[MACE-MPA-0 (machine-learned potential)] NiPt3 (Pm-3m), on the lattice of TaPt3: lowest optical phonon at the zone centre (negative if imaginary) = 86.95 cm⁻¹
[r²SCAN] trigonal Lu1 O6 Sb1 Ti1 (#149), on the lattice of LuHfSbO6: lowest optical phonon at the zone centre (negative if imaginary) = 82.15 cm⁻¹, mean electronic relative permittivity = 4.511, long-wavelength refractive index (mean over directions) = 2.124, birefringence (extraordinary less ordinary index) = -0.279